First-principles data

Crystal  System  Method  Remark  Result
H2S/Si(100)-p(2×2), clean surface with buckled dimers  coverage 0.85 per nm², intact  r²SCAN+rVV10  at best metastable, as a reacted form is lower in r2SCAN+rVV10  shortest S_ads–Si_surf bond distance 2.37 angstrom; largest change in S–H bond distance upon adsorption 0.033 angstrom
MeSH adsorbed on dried amorphous SiO2, with strained, exposed Si and 1.4 free OH per nm²  coverage 0.69 per nm², intact  r²SCAN+rVV10  one small patch, and a learned potential made the glass; the surface is metastable, as it has a lower form  shortest S_ads–Si_surf bond distance 2.33 angstrom; largest change in S–H bond distance upon adsorption 0.002 angstrom; largest change in C–H bond distance upon adsorption -0.001 angstrom; largest change in S–C bond distance upon adsorption 0.000 angstrom
H2S adsorbed on a bare Si0.5Ge0.5(100) slab, p(2×2), dimers buckled  coverage 0.82 per nm², intact  r²SCAN+rVV10  one random arrangement of the alloy; at best metastable, as a reacted form is lower in r2SCAN+rVV10  shortest S_ads–Si_surf bond distance 2.37 angstrom; largest change in S–H bond distance upon adsorption 0.040 angstrom
adsorbed SF6 on the clean (001) surface of C54-TiSi2  coverage 0.64 per nm², reacted: split into SF3 (on Si) and 3 × F (on Ti), 3 S-F bonds opened  r²SCAN+rVV10  the thin slab distorts; the surface is metastable, as it has a lower form  shortest S_ads–Si_surf bond distance 2.52 angstrom; shortest F_ads–Ti_surf bond distance 1.79 angstrom